HSE gives calcium aluminum arsenide (Ca4AlAs) (P4/mmm, tetragonal) (remark: doubtful: it includes the strain energy of another functional's geometry) an energy of formation of -0.57 eV per atom. SevenNet-l3i5 (machine-learned potential) gives scandium indium aluminum nitride (Sc3In2AlN6) (Amm2, orthorhombic) an energy of formation of -0.99 eV per atom. HSE predicts that TiCuGa2 intermetallic (P4/mmm, tetragonal) has an energy of formation of -0.41 eV per atom. optB88-vdW predicts that AgHg2Ga intermetallic (R3m, rhombohedral) (remark: doubtful: it includes the strain energy of another functional's geometry) has an energy of formation of 0.10 eV per atom. r²SCAN gives ordered Ge0.5Si2.5C (Amm2, orthorhombic) an energy of formation of 0.30 eV per atom. r2SCAN+SOC gives BaCaCuAg intermetallic (Amm2, orthorhombic) an energy of formation of -0.12 eV per atom. r²SCAN predicts that Sr5BaO2S4 (Cm, monoclinic) has an energy of formation of -2.53 eV per atom. HSE predicts that TaCoPtZn intermetallic (I-4m2, tetragonal) has an energy of formation of -0.36 eV per atom. HSE predicts that PdAgCu intermetallic (P3m1, trigonal) has an energy of formation of -0.07 eV per atom. r2SCAN+rVV10 gives Ti2Pt intermetallic (I4/mmm, tetragonal) an energy of formation of -0.77 eV per atom. PET-MAD-S 1.6 (machine-learned potential) gives lanthanum aluminum selenide (LaAlSe2) (P2_1, monoclinic) an energy of formation of -1.49 eV per atom. GGA-PBEsol gives In5C3N (P6_3mc, hexagonal) an energy of formation of 0.78 eV per atom.